We ran r2SCAN+rVV10 on RaHfN2 in R-3m and found that its G-modulus is 98 GPa and its Young modulus is 241 GPa.